Simulation summary

Task: estimate the MACE-MPA-0 (machine-learned potential) result for the (001) surface of Ba2ZnO3 in C2/c (6.2 Å film).
Answer: surface energy γ 0.70 J/m2

Task: estimate the DFT (PBE) result for the (110) L10 FeNi surface in #123 (5.3-Å-thick slab).
Answer: near-Fermi-level density of states (DOS, window half-width ≈ 0.2 eV) 1.058 states/eV per atom, electron spin polarization in an energy window around E<sub>F</sub> -64.23 % and maximum spin magnetic moment on a single atom 2.972 μ_B

Q: What does DFT (PBEsol) give for Si-site Ga (site 1 of 4) in C<sub>2</sub>HfSi in #8 (site fraction 1/12) (remark: doubtful)?
A: The average bond length at the dopant site (4 nearest neighbors) is 2.113 Å.

Q: What does r2SCAN+D3(BJ)-ATM give for Si-site Bi (site 4 of 4) in IrSi<sub>4</sub>Ti<sub>3</sub> in #6 (12.5% Bi doping)?
A: The near-Fermi-level density of states (DOS, window half-width ≈ 0.4 eV) is 0.547 states/eV per atom.